Computed values

According to hybrid DFT (HSE06), Rb3OI in P63/mmc has a formation energy of -1.25 eV/atom.
At the DFT (PBEsol) level, LaFe intermetallic in R-3m, no. 166 shows a formation energy of 0.05 eV/atom.
According to PET-OMat-S (machine-learned potential), RhPd5 intermetallic in Cmmm, no. 65 has a formation energy of 0.04 eV/atom.
At the hybrid DFT (HSE06) level, Ni7Li3Cu2 intermetallic in Pmm2, no. 25 (remark: doubtful: it includes the strain energy of another functional's geometry) shows a formation energy of -0.02 eV/atom.
At the MACE-MPA-0 (machine-learned potential) level, TaHf2C2N in P3m1, no. 156 shows a formation energy of -1.15 eV/atom.
According to hybrid DFT (HSE06), Ca3Ni8In intermetallic in R3m, no. 160 (remark: doubtful: it includes the strain energy of another functional's geometry) has a formation energy of -0.08 eV/atom.
According to DFT (PBEsol), CdSn5TeSe5 in Cm, no. 8 has a formation energy of -0.40 eV/atom.
At the DFT (r2SCAN) level, BiY4Te2S in Imma, no. 74 shows a formation energy of -1.53 eV/atom.
According to PET-OMat-S (machine-learned potential), Cu2GeSeTe2 in Imm2, no. 44 has a formation energy of -0.14 eV/atom.
According to SevenNet-0 (machine-learned potential), ZnAg2SiS2Te2 in Fmm2, no. 42 has a formation energy of -0.32 eV/atom.
At the DFT (r2SCAN) level, Au5Ag4Ge in P4/mmm shows a formation energy of 0.00 eV/atom.
At the DFT (PBEsol) level, ordered NiSi0.875Ge0.125 in R3, no. 146 shows a formation energy of -0.46 eV/atom.
According to WC, the niobium molybdenum nitride NbMoN in P3m1, no. 156 (remark: doubtful: it includes the strain energy of another functional's geometry) has a formation energy of -0.71 eV/atom.
According to r2SCAN+D3(BJ)+SOC, ordered BiSbS1.5Te1.5 in Pm, no. 6 has a formation energy of -0.22 eV/atom.
At the DFT-LDA level, In3WO3F3 in R3 shows a formation energy of -1.97 eV/atom.
According to DFT (PBEsol), potassium nickel trichloride in C2/m, no. 12 has a formation energy of -1.10 eV/atom.